Computed values

C on O's site next to C on O's site in monoclinic HfO2 (P21/c) was studied in hybrid DFT (HSE06) (remark: a level of C_O–C_O may be missing), where its E(+2/+1) - E_VBM equals 3.54 eV, its E_CBM - E(+2/+1) equals 2.15 eV, its E(+1/0) - E_VBM equals 3.66 eV, its donor ionization energy (+1/0) equals 2.02 eV, its acceptor ionization energy (0/−1) equals 4.13 eV and its E_CBM - E(0/−1) equals 1.56 eV.